Relaxed structures from a DFT study of Er on Al's site in YAl3N4 (Cm)

They can include metastable forms and reference structures, such as a clean host or a free molecule. Learned potentials proposed many of the starting structures, and made any amorphous part.

A periodic cell (Al26ErN36Y9), relaxed in DD-RSH-CAM with forces of up to 0.13 eV/Å left:
72
Lattice="0 -9.8123 0 9.1326 0 5.0285 -8.6343 -4.9061 5.0669" pbc="T T T"
Y 0.04 -9.811 0.023
N 0.152 -4.903 1.315
N 0.143 -8.171 1.37
N 0.143 -1.634 1.372
Al 1.862 -4.901 2.047
Al 1.894 -8.114 2.057
Al 1.894 -1.688 2.058
Al -1.416 -8.163 2.39
Al -1.322 -4.905 2.439
Al -1.418 -1.646 2.391
N -1.461 -9.81 3.333
N 4.746 -8.181 3.38
N -1.217 -6.55 3.415
N 4.704 -4.904 3.436
N -1.216 -3.26 3.415
N 4.747 -1.626 3.379
N -4.715 -9.805 3.919
N 1.47 -7.966 3.903
N 1.272 -4.9 3.908
N 1.472 -1.835 3.904
N -4.601 -6.531 3.972
N 7.185 -6.547 3.983
N -4.601 -3.268 3.973
N 7.185 -3.253 3.983
Al 6.331 -8.182 4.43
Al 0.423 -6.496 4.415
Al 0.423 -3.305 4.416
Al 6.331 -1.618 4.429
Al -5.529 -11.464 4.466
Er 0.428 -9.807 4.541
Al -5.53 -8.148 4.467
Al -5.506 -4.9 4.472
Al 6.307 -4.9 4.477
Y -2.846 -9.809 5.035
Y 3.172 -4.903 5.015
Y -2.67 -13.071 5.057
Y 3.336 -8.132 5.053
Y -2.67 -6.545 5.058
Y 3.338 -1.675 5.053
N -2.546 -11.419 6.385
N 3.28 -9.809 6.354
N -2.546 -8.198 6.383
N 5.951 -8.158 6.444
N 3.353 -6.499 6.394
N -2.544 -4.902 6.38
N 3.353 -3.307 6.395
N 5.951 -1.645 6.444
N -5.784 -11.421 6.478
N -5.784 -8.193 6.479
N 0.1 -6.544 6.508
N -5.819 -4.9 6.51
N 6.034 -4.901 6.509
N 0.099 -3.258 6.508
N 0.085 -9.807 6.822
Al 5.027 -9.808 7.114
Al 5.049 -6.507 7.129
Al -0.849 -4.901 7.137
Al 5.049 -3.296 7.129
Al -0.884 -11.435 7.209
Al -0.884 -8.179 7.209
Al -4.023 -11.442 7.498
Al -4.022 -8.178 7.498
Al 1.875 -6.531 7.496
Al -4.036 -4.904 7.475
Al 1.875 -3.276 7.495
Al 1.894 -9.81 7.579
N 2.006 -11.481 8.508
N 2.006 -8.138 8.508
N 2.003 -4.903 8.494
N -1.39 -4.899 9.017
Y 0.496 -11.457 10.091
Y 0.497 -8.158 10.09

A periodic cell (Al26ErN36Y9, charge -1, net moment 1 μB), relaxed in DD-RSH-CAM with forces of up to 0.19 eV/Å left:
72
Lattice="0 -9.8123 0 9.1326 0 5.0285 -8.6343 -4.9061 5.0669" pbc="T T T"
N 0.148 -8.159 1.348
N 0.143 -4.908 1.322
N 0.148 -1.654 1.35
Al 1.891 -8.104 2.056
Al 1.855 -4.906 2.058
Al 1.892 -1.706 2.057
Al -1.397 -8.159 2.385
Al -1.35 -4.909 2.428
Al -1.399 -1.658 2.384
N -1.402 -9.815 3.292
N 4.768 -8.156 3.371
N -1.247 -6.541 3.416
N 4.71 -4.908 3.429
N -1.247 -3.277 3.415
N 4.77 -1.66 3.369
N 1.439 -7.88 3.874
N 1.261 -4.904 3.913
N 1.442 -1.931 3.877
N -4.657 -9.808 3.953
N -4.604 -6.535 3.957
N 7.198 -6.543 3.972
N -4.603 -3.271 3.957
N 7.199 -3.264 3.972
Al 6.335 -8.176 4.434
Al 0.4 -6.476 4.412
Al 0.399 -3.333 4.412
Al 6.336 -1.632 4.432
Al -5.508 -11.458 4.47
Er 0.529 -9.815 4.508
Al -5.508 -8.161 4.471
Al -5.513 -4.903 4.451
Al 6.309 -4.904 4.469
Y -2.756 -9.812 5.011
Y 3.312 -8.187 4.996
Y 3.17 -4.904 5.011
Y 3.317 -1.621 4.995
Y -2.689 -13.08 5.067
Y -2.689 -6.544 5.067
Y -8.579 -4.907 5.091
N -2.537 -11.417 6.377
N 3.342 -9.812 6.414
N -2.536 -8.207 6.376
N 5.979 -8.156 6.444
N 3.344 -6.521 6.372
N -2.567 -4.905 6.399
N 3.342 -3.287 6.372
N 5.977 -1.653 6.443
N -5.779 -11.418 6.471
N -5.778 -8.203 6.472
N 0.088 -6.543 6.517
N -5.839 -4.905 6.463
N 6.018 -4.905 6.487
N 0.087 -3.265 6.517
N 0.113 -9.811 6.806
Al 5.056 -9.81 7.122
Al 5.037 -6.526 7.107
Al 5.036 -3.283 7.107
Al -0.872 -11.435 7.195
Al -0.871 -8.185 7.195
Al -0.864 -4.904 7.15
Al -4.016 -11.432 7.492
Al -4.015 -8.196 7.491
Al 1.884 -6.54 7.482
Al -4.087 -4.908 7.505
Al 1.883 -3.272 7.481
Al 1.926 -9.813 7.575
N 2.024 -11.48 8.512
N 2.024 -8.144 8.512
N 1.999 -4.905 8.473
N -1.385 -4.903 9.028
Y 0.506 -11.449 10.078
Y 0.507 -8.178 10.079

A periodic cell (Al26ErN36Y9, charge -2), relaxed in DD-RSH-CAM with forces of up to 0.20 eV/Å left:
72
Lattice="0 -9.8123 0 9.1326 0 5.0285 -8.6343 -4.9061 5.0669" pbc="T T T"
N 0.168 -5.002 1.177
N 0.18 -1.573 1.24
N 0.146 -8.17 1.261
Al 1.879 -4.944 1.927
Al 1.945 -1.636 1.927
Al 1.883 -8.149 1.988
Al -1.38 -4.954 2.234
Al -1.434 -1.611 2.221
Al -1.394 -8.199 2.324
N -1.3 -3.288 3.022
N -1.415 -9.833 3.268
N -1.246 -6.552 3.314
N 4.685 -8.199 3.437
N 4.722 -1.655 3.352
N 4.604 -4.878 3.461
N 1.574 -1.821 3.731
N 1.389 -8.03 3.84
N 1.259 -4.891 3.751
N -4.596 -9.799 3.938
N -4.479 -6.561 3.996
N -4.468 -3.27 4.007
N 7.138 -3.284 4.045
Al 0.337 -3.22 4.029
N 7.072 -9.87 4.085
Al 0.425 -6.491 4.121
N 7.006 -6.504 4.058
Al -5.397 -11.467 4.535
Al -5.445 -8.161 4.471
Al 6.26 -8.188 4.495
Al -5.364 -4.914 4.531
Al 6.208 -4.899 4.516
Al 6.264 -1.665 4.467
Er 0.408 -9.988 4.581
Y -2.735 -9.854 5.04
Y 3.23 -8.138 5.041
Y 3.057 -4.886 5.041
Y -2.424 -3.233 5.01
Y -2.557 -6.535 5.094
Y 3.336 -1.71 5.05
N 3.268 -9.822 6.333
N -2.592 -11.463 6.429
N -5.766 -8.207 6.409
N -2.523 -8.224 6.395
N 3.336 -6.515 6.383
N -2.502 -4.85 6.398
N 3.331 -3.313 6.435
N 5.879 -1.644 6.421
N -5.74 -11.452 6.498
N 5.93 -8.175 6.474
N -5.733 -4.888 6.492
N 5.946 -4.936 6.48
N 0.087 -6.527 6.767
N 0.103 -9.839 6.95
Al 5.022 -9.811 7.108
Al 5.038 -6.533 7.128
Al 5.063 -3.306 7.16
Al -0.921 -11.513 7.297
Al -0.883 -8.193 7.29
Al -0.887 -4.873 7.338
Al -4.042 -11.461 7.543
Al -4.049 -8.195 7.477
Al -4.005 -4.889 7.49
N 0.112 -13.101 7.638
Al 1.946 -9.824 7.626
Al 1.915 -6.539 7.565
Al 1.971 -13.097 7.706
N 2.094 -8.159 8.531
N 2.205 -11.426 8.583
N 2.211 -4.969 8.584
Y 0.449 -11.521 9.867
Y 0.511 -4.859 9.936
Y 0.518 -8.179 10.06

A periodic cell (Al26ErN36Y9, charge +1, net moment 1 μB), relaxed in DD-RSH-CAM with forces of up to 0.20 eV/Å left:
72
Lattice="0 -9.8123 0 9.1326 0 5.0285 -8.6343 -4.9061 5.0669" pbc="T T T"
Y 0.05 -9.829 0.079
Y 0.005 -3.229 0.066
N 0.156 -4.893 1.312
N 0.143 -8.179 1.363
N 0.216 -1.616 1.566
Al 1.88 -4.904 2.04
Al 2.064 -1.672 2.012
Al 1.907 -8.104 2.052
Al -1.44 -8.148 2.378
Al -1.342 -4.912 2.429
Al -1.478 -1.64 2.45
N -1.504 -9.788 3.339
N 4.755 -8.178 3.385
N -1.212 -6.548 3.406
N 4.717 -4.903 3.441
N -1.251 -3.27 3.42
N 4.71 -1.624 3.401
N 1.4 -1.838 3.799
N -4.728 -9.806 3.901
N 1.47 -7.977 3.895
N 1.283 -4.898 3.897
N -4.597 -6.533 3.972
N 7.201 -6.548 3.972
N -4.609 -3.267 3.955
N 7.214 -3.244 4.003
Al -5.537 -11.464 4.447
Al -5.529 -8.152 4.444
Al 6.345 -8.181 4.429
Al 0.43 -6.498 4.408
Al -5.499 -4.897 4.45
Al 0.379 -3.352 4.411
Al 6.318 -1.621 4.432
Er 0.379 -9.774 4.503
Al 6.325 -4.903 4.478
Y 3.184 -4.92 5.019
Y 3.266 -1.676 5.044
Y -2.696 -13.081 5.074
Y -2.873 -9.793 5.058
Y 3.341 -8.131 5.057
Y -2.658 -6.546 5.061
N 3.274 -9.822 6.341
N -2.54 -11.417 6.378
N -2.522 -8.187 6.4
N 5.945 -8.155 6.433
N 3.344 -6.506 6.409
N -2.523 -4.911 6.396
N 3.344 -3.301 6.376
N 5.964 -1.647 6.443
N -5.777 -11.42 6.47
N -5.744 -8.198 6.462
N 0.113 -6.542 6.504
N -5.78 -4.894 6.495
N 6.028 -4.905 6.5
N 0.114 -3.256 6.478
N 0.098 -9.805 6.778
Al 5.025 -9.805 7.109
Al 5.046 -6.509 7.13
Al -0.828 -4.907 7.144
Al 5.043 -3.3 7.12
Al -0.875 -11.427 7.193
Al -0.857 -8.177 7.216
Al -4.005 -11.44 7.505
Al -3.987 -8.186 7.514
Al 1.861 -6.531 7.499
Al -4.004 -4.892 7.486
Al 1.871 -3.278 7.497
Al 1.885 -9.804 7.577
N 1.995 -11.48 8.495
N 1.971 -8.135 8.539
N 1.979 -4.901 8.519
N -1.365 -4.912 9.039
Y 0.503 -11.453 10.08

A periodic cell (Al26ErN36Y9, charge +2), relaxed in DD-RSH-CAM with forces of up to 0.15 eV/Å left:
72
Lattice="0 -9.8123 0 9.1326 0 5.0285 -8.6343 -4.9061 5.0669" pbc="T T T"
Y 0.038 -3.148 0.042
Y -0.054 -9.793 0.129
N 0.132 -4.814 1.302
N 0.181 -8.149 1.457
Al 2.157 -1.611 1.682
N 0.322 -1.543 1.672
Al 2.001 -7.936 2.041
Al 1.838 -4.818 2.063
Al -1.526 -8.026 2.295
Al -1.48 -1.723 2.42
Al -1.341 -4.86 2.452
N -1.701 -9.759 3.08
N 4.741 -8.147 3.382
N -1.213 -6.508 3.416
N 4.743 -4.893 3.425
N 4.624 -1.653 3.431
N -1.268 -3.25 3.505
Er 0.423 -9.681 3.722
N 1.585 -7.773 3.873
N -4.666 -6.557 3.948
N 1.253 -4.724 3.938
N -4.643 -3.293 3.946
N -4.6 -9.83 3.961
N 7.172 -9.839 4.013
N 7.227 -3.215 3.993
Al -5.496 -11.443 4.439
Al -5.516 -8.244 4.356
Al 6.329 -8.128 4.405
Al 0.438 -6.416 4.401
Al -5.533 -4.899 4.405
Al 6.348 -4.904 4.458
Al 6.242 -1.626 4.505
Al 0.274 -3.289 4.701
N 0.978 -11.363 4.963
Y -2.73 -6.558 5.007
Y 3.181 -4.971 4.99
Y -8.58 -11.417 5.074
Y -2.688 -9.835 5.053
Y 3.358 -8.202 5.11
Y -2.779 -3.322 5.102
Y 3.183 -1.705 5.143
N 0.47 -10.44 6.147
N -2.515 -11.467 6.38
N -5.759 -11.319 6.444
N 3.515 -9.888 6.413
N -5.751 -8.179 6.427
N -2.543 -8.18 6.392
N 5.948 -8.062 6.367
N 3.309 -6.534 6.413
N -2.568 -4.992 6.412
N 3.315 -3.396 6.409
N 6.005 -1.746 6.435
N -5.752 -14.631 6.528
N 0.095 -6.534 6.535
N 6.036 -4.907 6.49
N 0.045 -3.451 6.661
Al -0.814 -11.602 7.114
Al 5.015 -6.485 7.095
Al 5.027 -3.336 7.11
Al 5.241 -9.829 7.165
Al -0.906 -4.947 7.218
Al -1.031 -7.827 7.271
Al 1.993 -9.968 7.443
Al -3.99 -11.412 7.496
Al -4.019 -8.19 7.515
Al 1.846 -6.59 7.507
Al -4.004 -4.901 7.546
Al 1.844 -3.372 7.536
N 1.931 -8.298 8.442
N 2.021 -11.536 8.501
N 1.921 -4.999 8.598
N -1.353 -11.423 8.983

A periodic cell (Al26ErN36Y9, charge +1, net moment 1 μB), relaxed in DD-RSH-CAM with forces of up to 0.22 eV/Å left:
72
Lattice="0 -9.8123 0 9.1326 0 5.0285 -8.6343 -4.9061 5.0669" pbc="T T T"
Y -0.02 -9.761 0.056
N 0.145 -4.78 1.316
N 0.188 -8.114 1.398
N 0.287 -1.531 1.562
Al 2.161 -1.655 1.814
Al 2.006 -7.903 1.989
Al 1.847 -4.778 2.069
Al -1.506 -8.011 2.283
Al -1.487 -1.681 2.366
Al -1.32 -4.809 2.468
N -1.613 -9.727 3.044
N 4.71 -8.197 3.4
N -1.214 -6.466 3.399
N 4.74 -4.929 3.439
N 4.641 -1.7 3.424
Er 0.534 -9.76 3.45
N -1.251 -3.161 3.522
N 1.548 -7.777 3.815
N -4.639 -3.291 3.918
N -4.546 -9.837 3.951
N 7.219 -6.595 3.999
N -4.61 -6.55 3.951
N 1.235 -4.659 3.975
N 7.182 -0.08 4.005
Al -5.467 -11.438 4.447
Al -5.46 -8.233 4.399
Al 6.296 -8.199 4.435
Al 0.435 -6.409 4.402
Al -5.514 -4.915 4.414
Al 6.264 -1.705 4.441
Al 6.34 -4.935 4.474
Al 0.239 -3.169 4.773
Y 3.031 -11.458 5.034
Y -2.578 -9.93 5.005
Y -2.682 -6.637 5.038
Y 3.177 -4.932 4.988
Y -8.599 -11.372 5.067
Y 3.295 -8.183 5.101
Y -8.592 -8.04 5.073
Y -2.79 -3.374 5.092
N 0.703 -10.95 5.273
N 3.287 -3.299 6.344
N -2.543 -11.54 6.395
N -5.739 -11.299 6.442
N 3.437 -9.895 6.391
N -2.497 -8.296 6.359
N -5.714 -8.194 6.412
N 5.929 -8.094 6.388
N 3.332 -6.508 6.391
N -2.562 -5.034 6.407
N 6.006 -1.739 6.405
N -5.765 -14.632 6.485
N 0.118 -6.616 6.505
N 6.03 -4.88 6.499
N 0.223 -10.152 6.649
N 0.037 -3.444 6.704
Al 5.171 -9.837 7.125
Al -0.824 -8.237 7.122
Al 5.029 -6.483 7.1
Al 5.001 -3.29 7.074
Al -0.891 -11.617 7.227
Al -0.894 -5.034 7.208
Al -3.999 -11.439 7.509
Al 1.976 -9.929 7.53
Al -3.963 -8.236 7.495
Al 1.871 -6.587 7.491
Al -4.01 -4.939 7.535
Al 1.869 -3.339 7.539
N 2.045 -11.529 8.542
N 2.007 -8.252 8.482
N 1.964 -4.983 8.545
N -1.371 -8.228 8.99

A periodic cell (Al26ErN36Y9, charge -2), relaxed in HSE06 with forces of up to 0.12 eV/Å left:
72
Lattice="0 -9.8123 0 9.1326 0 5.0285 -8.6343 -4.9061 5.0669" pbc="T T T"
N 0.169 -5.006 1.177
N 0.182 -1.568 1.242
N 0.146 -8.171 1.257
Al 1.878 -4.939 1.934
Al 1.944 -1.634 1.932
Al 1.884 -8.155 1.985
Al -1.379 -4.955 2.236
Al -1.431 -1.611 2.224
Al -1.396 -8.201 2.319
N -1.3 -3.288 3.029
N -1.405 -9.833 3.272
N -1.252 -6.556 3.31
N 4.719 -1.652 3.347
N 4.678 -8.197 3.435
N 4.596 -4.878 3.463
N 1.562 -1.808 3.741
N 1.378 -8.045 3.838
N 1.252 -4.887 3.76
N -4.593 -9.8 3.941
N -4.475 -6.563 4.001
N -4.465 -3.269 4.007
N 7.139 -3.289 4.046
N 7.072 -9.866 4.083
Al 0.424 -6.497 4.107
N 7.008 -6.507 4.05
Al 0.328 -3.212 4.066
Al -5.393 -11.468 4.54
Al -5.442 -8.162 4.475
Al 6.256 -8.188 4.494
Al -5.355 -4.912 4.534
Al 6.205 -4.9 4.515
Al 6.264 -1.667 4.466
Er 0.409 -9.98 4.581
Y -2.729 -9.85 5.041
Y 3.225 -8.142 5.043
Y 3.057 -4.888 5.047
Y -2.432 -3.229 5.006
Y 3.337 -1.708 5.047
Y -2.553 -6.535 5.096
N 3.273 -9.823 6.334
N -2.597 -11.459 6.432
N -5.769 -8.205 6.415
N -2.525 -8.223 6.399
N 3.337 -6.519 6.386
N -2.504 -4.847 6.395
N 3.34 -3.312 6.435
N 5.884 -1.644 6.42
N -5.745 -11.451 6.501
N 5.931 -8.176 6.473
N -5.734 -4.889 6.492
N 5.951 -4.94 6.478
N 0.083 -6.528 6.775
N 0.106 -9.84 6.934
Al 5.025 -9.813 7.11
Al 5.04 -6.534 7.133
Al 5.074 -3.308 7.161
Al -0.918 -11.514 7.281
Al -0.879 -8.194 7.289
Al -0.886 -4.875 7.33
Al -4.049 -11.458 7.545
Al -4.055 -8.196 7.478
Al -4.008 -4.887 7.488
N 0.114 -13.101 7.612
Al 1.945 -9.825 7.622
Al 1.909 -6.541 7.563
Al 1.976 -13.097 7.699
N 2.093 -8.16 8.532
N 2.207 -11.427 8.582
N 2.22 -4.97 8.579
Y 0.45 -11.521 9.864
Y 0.515 -4.859 9.93
Y 0.517 -8.179 10.063
